Calculated properties

According to DFT-PBEsol, a neutral N monovacancy (V_{N}) in willemite-II silicon nitride (28-atom cell, N-rich) (remark: doubtful: it includes the strain energy of another functional's geometry) has a formation energy of 5.5 eV.
At the DFT-PBE level, a neutral Sn monovacancy (V_{Sn}) in SnPb [F-43m] (32-atom cell, Pb-rich) shows a formation energy of 1.2 eV.
According to DFT-PBE, a neutral H interstitial (H_{i}) in MnRbSb [P4/nmm] (under -1.5% of biaxial strain in the (001) plane (on the ordered crystal's own axes), 24-atom cell, from the pure elements) (remark: doubtful: it includes the strain energy of another functional's geometry) has a formation energy of 0.4 eV.
At the MACE-MPA-0 (machine-learned potential) level, a neutral O monovacancy (V_{O}) (site 1 of 4) in TlCu2LaBa2O7 [Pmm2] (26-atom cell, from the pure elements) shows a formation energy of 2.7 eV.
At the DFT-r2SCAN level, a neutral N monovacancy (V_{N}) (site 2 of 3) in ZrHf3CN3 [Pmm2] (32-atom cell, from the pure elements) (remark: doubtful: it includes the strain energy of another functional's geometry) shows a formation energy of 4.0 eV.
According to DFT-PBE, a neutral Sn monovacancy (V_{Sn}) in ordered Sn0.5Ge0.5S0.5Se0.5 [R3m] (28-atom cell, from the pure elements) (remark: doubtful) has a formation energy of 1.0 eV.
According to PW91, a neutral native Cr interstitial (Cr_{i}) in α-chromia (40-atom cell, Cr-rich) (remark: doubtful: it includes the strain energy of another functional's geometry) has a formation energy of 4.6 eV.
According to MACE-MPA-0+D3(BJ) (machine-learned potential), a neutral P antisite on the As site (P_{As}) in In4N2PAs [I-42m] (32-atom cell, from the pure elements) has a formation energy of -0.1 eV.
At the WC level, a neutral S vacancy in a sheet of Pt2STe (36-atom cell, from the pure elements) (remark: doubtful: it includes the strain energy of another functional's geometry) shows a formation energy of 2.0 eV.
According to PET-OMAD-S+D3(BJ) (machine-learned potential), a neutral Pt monovacancy (V_{Pt}) in PtHfSi [F-43m] (24-atom cell, from the pure elements) has a formation energy of 2.9 eV.
At the DFT-PBEsol level, a neutral H interstitial (H_{i}) in ordered PbTe0.25Se0.75 [Pm-3m] (32-atom cell, from the pure elements) shows a formation energy of 1.1 eV.
According to rSCAN, a neutral Hg antisite on the Zn site (Hg_{Zn}) in ordered Hg0.5Zn0.5Se [R3m] (28-atom cell, from the pure elements) (remark: doubtful: it includes the strain energy of another functional's geometry) has a formation energy of 1.1 eV.
According to PET-OMat-S+D3(BJ) (machine-learned potential), a neutral S monovacancy (V_{S}) (next to 1 Mo and 2 W) in ordered W0.5Mo0.5S2 [Pmma] (24-atom cell, from the pure elements) has a formation energy of 3.5 eV.
At the DFT-r2SCAN level, a neutral Ga monovacancy (V_{Ga}) (next to 3 P and 1 Sb) in ordered GaP0.5As0.25Sb0.25 [R3m] (32-atom cell, from the pure elements) (remark: doubtful: it includes the strain energy of another functional's geometry) shows a formation energy of 3.4 eV.
According to PET-MAD-S 1.6 (machine-learned potential), a neutral Sn antisite on the Pb site (Sn_{Pb}) in SnPbS2 [R-3m] (28-atom cell, from the pure elements) has a formation energy of 0.6 eV.
According to DFT-PBEsol, a neutral Li interstitial (Li_{i}) in Ag2Ba2CS [P-6m2] (24-atom cell, from the pure elements) has a formation energy of 1.4 eV.
According to DFT-PBE, a neutral Si antisite on the C site (Si_{C}) in silicon carbide [P6_3/mmc] (36-atom cell, Si-rich) (remark: doubtful: it includes the strain energy of another functional's geometry) has a formation energy of 6.2 eV.
At the r2SCAN+rVV10 level, a neutral W monovacancy (V_{W}) (next to 1 Ge and 9 Si) in ordered WGe0.5Si1.5 [Pm] (24-atom cell, from the pure elements) (remark: doubtful: it includes the strain energy of another functional's geometry) shows a formation energy of 3.3 eV.
According to DFT (LDA), a neutral As monovacancy (V_{As}) (site 3 of 6) in InAlSc3YAs6 [Pmm2] (24-atom cell, from the pure elements) (remark: doubtful: it includes the strain energy of another functional's geometry) has a formation energy of 2.1 eV.
According to DFT-r2SCAN, a neutral S monovacancy (V_{S}) (next to 2 Hf and 1 Sn) in a sheet of SnHf3Se2S6 (36-atom cell, from the pure elements) has a formation energy of 1.7 eV.
According to DFT-PBE, a neutral Sn monovacancy (V_{Sn}) (site 4 of 4) in ordered PbSn2S1.5Se1.5 [Pm] (24-atom cell, from the pure elements) has a formation energy of 1.1 eV.
According to DFT-PBE, a neutral Se antisite on the Te site (Se_{Te}) (site 1 of 2) in a sheet of ordered HfSe0.25S0.75Te (36-atom cell, from the pure elements) (remark: doubtful: it includes the strain energy of another functional's geometry) has a formation energy of -0.9 eV.
According to SevenNet-l3i5 (machine-learned potential), a neutral Zn monovacancy (V_{Zn}) (site 2 of 4) in ordered ZnS0.5Se0.25Te0.25 [Pm] (32-atom cell, from the pure elements) has a formation energy of 2.0 eV.
At the DFT-PBE level, a neutral Mo monovacancy (V_{Mo}) in MoTaSe4 [P-6m2] (24-atom cell, from the pure elements) (remark: doubtful: it includes the strain energy of another functional's geometry) shows a formation energy of 4.8 eV.